First-principles data

r²SCAN+rVV10 run on trigonal zirconium phosphite (Zr(HPO3)2) (P-3, #147) finished: mean phonon frequency (Zr) = 228 cm-1, mean phonon frequency (H) = 1469 cm-1, mean phonon frequency (P) = 601 cm-1, mean phonon frequency (O) = 477 cm-1
r²SCAN+U run on MnCrSb2O8 (Cmmm) finished: mean phonon frequency (Mn) = 287 cm-1, mean phonon frequency (Cr) = 302 cm-1, mean phonon frequency (Sb) = 241 cm-1, mean phonon frequency (O) = 477 cm-1
DFT-r2SCAN run on RbZn2(BO3)Cl2 (R32) finished: mean phonon frequency (Rb) = 68 cm-1, mean phonon frequency (Zn) = 185 cm-1, mean phonon frequency (B) = 904 cm-1, mean phonon frequency (O) = 510 cm-1, mean phonon frequency (Cl) = 142 cm-1
DFT-r2SCAN run on monoclinic rubidium diuranate (Rb2U2O7) (P2_1/c, #14) finished: mean phonon frequency (Rb) = 88 cm-1, mean phonon frequency (U) = 154 cm-1, mean phonon frequency (O) = 371 cm-1
r²SCAN+U run on gaspéite (nickel(II) carbonate) finished: mean phonon frequency (Ni) = 220 cm-1, mean phonon frequency (C) = 1026 cm-1, mean phonon frequency (O) = 563 cm-1
DFT-r2SCAN run on tetragonal Ti4CoBi2 (I4/mcm, #140) finished: mean phonon frequency (Ti) = 192 cm-1, mean phonon frequency (Co) = 166 cm-1, mean phonon frequency (Bi) = 86 cm-1
r²SCAN+rVV10 run on rhombohedral dibarium nitride (Ba2N) (R-3m, #166) finished: mean phonon frequency (Ba) = 83 cm-1, mean phonon frequency (N) = 234 cm-1
DFT-r2SCAN run on cubic EuFe4P12 (Im-3, #204) finished: mean phonon frequency (Eu) = 105 cm-1, mean phonon frequency (Fe) = 293 cm-1, mean phonon frequency (P) = 322 cm-1